Simulation summary

1. YNiP2 (space group I-4m2), As_P center, 1 in 18: DFT-LDA density of electronic states g(E) within roughly 0.4 eV on either side of the Fermi level 0.341 states/eV per atom